According to a mean-field microkinetic model on rev-vdW-DF2 (worse than guessing on published processes), thermal ALD of CoAl on Al/Co-terminated CoAl(110) from Co(iPr-dad)2, then Al(N(CH3)2)3, then H2 (doses: 10 Pa for 2 s then 100 Pa for 10 s then 100 Pa for 10 s, with 5 s purges, iPr-dad: 1,4-diisopropyl-1,4-diazabutadiene) (remark: this model missed its lab check; the model has no sink for the precursor's carbon, so any that stays limits growth; no growth of CoAl, with solid AlN favoured; that may be false, as this functional puts deposition too far uphill) has a net number of Al atoms deposited per unit area per cycle at 100 °C of 0.00 atoms/nm² and a net number of Co atoms deposited per unit area per cycle at 100 °C of 0.00 atoms/nm².
At the a mean-field microkinetic model on r2SCAN+rVV10//rev-vdW-DF2 (worse than guessing on published processes) level, thermal ALD of TiAl on Al-terminated γ-TiAl(110) from Ti(N(CH3)2)2Cl2, then AlCl3, then H2 (doses: 10 Pa for 2 s then 100 Pa for 10 s then 100 Pa for 10 s, with 5 s purges) (remark: this model missed its lab check; growth from the precursor alone may be false; the model has no sink for the precursor's carbon, so any that stays limits growth; saturation is unsure, as dense layers rebuild the surface; the slab's lower magnetic state isn't used; no growth of TiAl; that may be false, as this functional puts deposition too far uphill; not yet steady) shows a net number of Al atoms deposited per unit area per cycle at 300 °C of -0.050 atoms/nm² and a net number of Ti atoms deposited per unit area per cycle at 300 °C of -0.048 atoms/nm².
According to a mean-field microkinetic model on rev-vdW-DF2 (worse than guessing on published processes), thermal ALD of RuAl on Al-terminated RuAl(100) from Ru(tmm)(CO)3, then Al(CH3CH(CH2)CH3)3 (doses: 10 Pa for 2 s then 100 Pa for 10 s, with 5 s purges, tmm: trimethylenemethane) (remark: this model missed its lab check; growth from the precursor alone may be false; the model has no sink for the precursor's carbon, so any that stays limits growth; the cycles deposit an excess of the co-reactant's metal, with solid Al2O3 favoured; the co-reactant alone keeps depositing its own metal) has a net number of Al atoms deposited per unit area per cycle at 300 °C of 9100 atoms/nm² and a net number of Ru atoms deposited per unit area per cycle at 300 °C of 0.00 atoms/nm².